DFT results

Within r²SCAN+rVV10//rev-vdW-DF2, H2O* → OH* + H* on Ru(0001) at a precoverage of 1.3 COD per nm² (1.59 nm² cell, cod: 1,5-cyclooctadiene) (remark: the same calculation in rev-vdW-DF2 missed its lab check on clean surfaces' barriers) is found to have an activation barrier from the adsorbed reactant of 0.71 eV and a reverse activation barrier from the separately adsorbed products of 1.29 eV.
Within RPBE//rev-vdW-DF2, the reaction HCOO* → CO2* + H* on Ir(100) is found to have an activation barrier from the adsorbed reactant of 1.07 eV.